## MoWO4 (molybdenum tungsten oxide) (No. 123)
PBEsol+SOC results
remark: doubtful: it includes the strain energy of another functional's geometry
energy of mixing from MoO2 and WO2 in the Fm-3m structure: 49.56 meV/atom

## Mo3WO8 (Pm-3m)
HSE06 results
remark: doubtful: the cell and its end members may not have kept one structure
energy of mixing from MoO2 and WO2 in the Fm-3m structure: -106.4 meV/atom